Computed values

K2PbP4O12 (space group I-4) by r²SCAN (remark: signs depend on the cell's orientation) -> e14 component of the piezoelectric stress tensor 0.12 C m⁻², e15 component of the piezoelectric stress tensor 0.21 C m⁻², e31 component of the piezoelectric stress tensor 0.25 C m⁻², e36 component of the piezoelectric stress tensor 0.52 C m⁻²
YLa4N5 (space group I4), electron transport by HSE06 + SOC -> 600 K Seebeck coefficient when doped to 1e+18 carriers per cubic centimeter -459 μV K⁻¹, 600 K Seebeck coefficient when doped to 1e+19 carriers per cubic centimeter -265 μV K⁻¹, 600 K Seebeck coefficient when doped to 1e+20 carriers per cubic centimeter -101 μV K⁻¹
BaLa2Se4 (space group I-42d) by r²SCAN+rVV10 -> average on-site force constant of Ba 94 N/m, average on-site force constant of La 94 N/m, average on-site force constant of Se 82 N/m
In2TiO5 (space group Pnma), holes by HSE06 + SOC (remark: The holes are so heavy that they may hop rather than move in bands, which the calculation assumes) -> 900 K Seebeck coefficient when doped to 1e+18 carriers per cubic centimeter 897 μV K⁻¹, 900 K Seebeck coefficient when doped to 1e+19 carriers per cubic centimeter 699 μV K⁻¹, 900 K Seebeck coefficient when doped to 1e+20 carriers per cubic centimeter 501 μV K⁻¹, 900 K Seebeck coefficient when doped to 1e+21 carriers per cubic centimeter 304 μV K⁻¹
Ga2Pd2La (space group P4/nmm) by r²SCAN -> rms atomic displacement of lanthanum per Cartesian direction at 298 K 0.113 angstrom, rms atomic displacement of palladium per Cartesian direction at 298 K 0.125 angstrom, rms atomic displacement of gallium per Cartesian direction at 298 K 0.123 angstrom
Al2H3P3O9 (space group P6_3/m), at 300 K by r²SCAN -> median group velocity of heat-carrying phonons along the direction of highest thermal conductivity 3.5 km s⁻¹, τ_median of heat carriers along the axis of largest κ 9.9 ps
GaInCu2O4 (space group P-3m1), at 600 K by r²SCAN -> intragranular κ_lat along the a axis (grain size 100 nm) 3.4 W/(m K), lattice contribution to the thermal conductivity along b within one grain of size 100 nm 3.4 W/(m K), intragrain lattice thermal conductivity along c for a grain size of 100 nm 6.1 W/(m K)
LaSrAsSe (space group R3m), at 600 K by r²SCAN+rVV10 -> phonon frequency below which 50% of the heat is carried for a grain size of 100 nm 73 cm⁻¹, phonon frequency below which 90% of the heat is carried for a grain size of 100 nm 113 cm⁻¹
WCrBiO6 (space group P4_2nm) by r²SCAN+U -> root mean square atomic displacement (O, ∥ c, 298 K) 0.080 angstrom, √⟨u_⊥c²⟩ of O at 298 K 0.092 angstrom
ordered Mg0.5Zn0.5Se (space group Pmc2_1), p-type conduction by HSE06 + SOC -> 900 K Seebeck coefficient when doped to 1e+18 carriers per cubic centimeter 697 μV K⁻¹, 900 K Seebeck coefficient when doped to 1e+19 carriers per cubic centimeter 499 μV K⁻¹, 900 K Seebeck coefficient when doped to 1e+20 carriers per cubic centimeter 303 μV K⁻¹, 900 K Seebeck coefficient when doped to 1e+21 carriers per cubic centimeter 132 μV K⁻¹
high-temperature clinoenstatite (MgSiO3) (space group C2/c) by r²SCAN -> Fröhlich α for holes 5.9, Frohlich parameter (electron) 1.9
Ba4Te3Se (space group Cmmm), at 600 K by r²SCAN+rVV10 -> phonon frequency below which 50% of the heat is carried 41 cm⁻¹, phonon frequency below which 90% of the heat is carried 78 cm⁻¹
AlPt2Zr2Sb (space group I-42d), p-type conduction by r²SCAN + SOC (remark: The undoped crystal's own electrons and holes change the coefficient by 10 μV/K or more up to 10¹⁸ per cm³ at 900 K, and the second set's often at heavier doping and lower temperature too. Those values hang on the gap, and on giving electrons and holes the same relaxation time. HSE06 gives these bands a gap of 1.33 eV) -> 900 K Seebeck coefficient when doped to 1e+18 carriers per cubic centimeter 380 μV K⁻¹, 900 K Seebeck coefficient when doped to 1e+19 carriers per cubic centimeter 551 μV K⁻¹, 900 K Seebeck coefficient when doped to 1e+20 carriers per cubic centimeter 360 μV K⁻¹, 900 K Seebeck coefficient when doped to 1e+21 carriers per cubic centimeter 170 μV K⁻¹
Ba6Y2W3O18 (space group R-3m), at 300 K by r²SCAN -> phonon frequency below which 50% of the heat is carried 57 cm⁻¹, phonon frequency below which 90% of the heat is carried 288 cm⁻¹
Al3Ni5 (space group Cmmm) by r²SCAN -> Ni phonon band center 198 cm⁻¹, Al phonon band center 311 cm⁻¹
CuCsS4 (space group P2_12_12_1), electron transport by HSE06 + SOC -> 600 K Seebeck coefficient when doped to 1e+18 carriers per cubic centimeter -770 μV K⁻¹, 600 K Seebeck coefficient when doped to 1e+19 carriers per cubic centimeter -571 μV K⁻¹, 600 K Seebeck coefficient when doped to 1e+20 carriers per cubic centimeter -372 μV K⁻¹, 600 K Seebeck coefficient when doped to 1e+21 carriers per cubic centimeter -168 μV K⁻¹